Simulation summary

r²SCAN-L gives a neutral Ni vacancy (V_Ni) (next to 1 Pt and 7 Si) in PtNi3Si5 (P3m1) (relative to the pure elements, supercell of 36 atoms) (remark: doubtful: it includes the strain energy of another functional's geometry) a ΔE_f of 1.74 eV. PET-OMat-S (machine-learned potential) predicts that a neutral P vacancy (site 1 of 2) in In8P5As2Sb (Amm2) (32-atom cell, from the pure elements) has a ΔE_f of 2.18 eV. r²SCAN predicts that neutral vanadium on the Ga site in V2FeGa (Ama2) (relative to the pure elements, supercell of 32 atoms) has a ΔE_f of 0.80 eV. PBEsol predicts that a neutral Ba vacancy (V_Ba) in BaCa3Se4 (P4/mmm) (relative to the pure elements, supercell of 32 atoms) has a ΔE_f of 6.33 eV. PET-OMAD-S (machine-learned potential) gives a neutral Al vacancy (V_Al) in NbRh2Al (P4/mmm) (relative to the pure elements, supercell of 32 atoms) a ΔE_f of 3.24 eV. HSE06 gives neutral Cu at an interstitial site (Cu_i) in Ga3P2As (Cc) (relative to the pure elements, supercell of 36 atoms) (remark: doubtful: it includes the strain energy of another functional's geometry) a ΔE_f of 2.43 eV. PBEsol gives a neutral Ga vacancy (V_Ga) in GaAl2N3 (P4/nmm) (relative to the pure elements, supercell of 48 atoms) a ΔE_f of 4.66 eV. HSE06 predicts that a neutral Al vacancy (V_Al) in Y3CoAl3Sn2 (P31m) (relative to the pure elements, supercell of 27 atoms) (remark: doubtful: it includes the strain energy of another functional's geometry) has a ΔE_f of 2.16 eV. PBEsol gives a neutral As vacancy (V_As) (site 1 of 6) in Al7As6Sb (R3m) (relative to the pure elements, supercell of 42 atoms) a ΔE_f of 3.71 eV. MACE-MPA-0 (machine-learned potential) gives a neutral vanadium vacancy (Vac_V) in VRu2Zn (P4/mmm) (relative to the pure elements, supercell of 32 atoms) a ΔE_f of 3.33 eV. PBEsol predicts that a neutral Al vacancy (12-fold site) in PtAl3 (Cmcm) (32-atom cell, Al-rich) has a ΔE_f of 1.60 eV. r²SCAN gives a neutral Ge vacancy (site 6 of 6) in SnGe6STe6 (Cm) (42-atom cell, from the pure elements) a ΔE_f of 0.03 eV.